DFT results

## spinel zinc gallate, neutral zinc vacancy, relative to the pure elements, supercell of 28 atoms
SevenNet-l3i5+D3(BJ) (machine-learned potential) results
energy of formation: 6.6 eV

## α-quartz SiO2 (space group P3121), neutral Li interstitial, 27-atom cell, O-rich
PBE+D3(BJ) results
remark: doubtful: it includes the strain energy of another functional's geometry
energy of formation: 1.3 eV

## ordered In0.5Ga0.5N (space group P3m1), neutral nitrogen vacancy (next to 1 Ga and 3 In), relative to the pure elements, supercell of 36 atoms
PET-OMat-S+D3(BJ) (machine-learned potential) results
energy of formation: 1.1 eV

## ordered SnS0.5Se1.5 (space group P3m1), neutral sulfur vacancy, relative to the pure elements, supercell of 24 atoms
PET-OMat-S+D3(BJ) (machine-learned potential) results
energy of formation: 1.6 eV

## sodium tantalum niobium oxide (Na2TaNbO6) (space group C2), neutral niobium interstitial, relative to the pure elements, supercell of 30 atoms
PET-OMat-S (machine-learned potential) results
energy of formation: 3.5 eV

## CdZnGe2O6 (space group R3), neutral Ge vacancy (site 1 of 2), 40-atom cell, from the pure elements
PBE results
energy of formation: 9.6 eV

## Ge3C (space group P-6m2), neutral carbon vacancy, 32-site supercell, μ_Ge at the Ge-rich limit
PBE results
remark: doubtful: it includes the strain energy of another functional's geometry
energy of formation: 2.4 eV

## indium gallium aluminum nitride (In2Ga3AlN6) (space group P3m1), neutral nitrogen vacancy (site 2 of 6), relative to the pure elements, supercell of 36 atoms
PBE results
energy of formation: 2.6 eV

## rocksalt magnesia, neutral magnesium vacancy, 32-site supercell, μ_O at the O-rich limit
LDA results
remark: doubtful: it includes the strain energy of another functional's geometry
energy of formation: 3.1 eV

## tungsten titanium carbide (WTi3C4) (space group R-3m), neutral tungsten vacancy, relative to the pure elements, supercell of 32 atoms
PBEsol results
energy of formation: 4.5 eV

## sillimanite (Al2SiO5) (space group Pnma), neutral silicon on the aluminum site (6-fold site), relative to the pure elements, supercell of 32 atoms
r2SCAN results
energy of formation: 5.8 eV

## tetragonal PTO (space group P4mm), neutral lead on the titanium site, relative to the pure elements, supercell of 30 atoms
PBE results
remark: doubtful: it includes the strain energy of another functional's geometry
energy of formation: 8.0 eV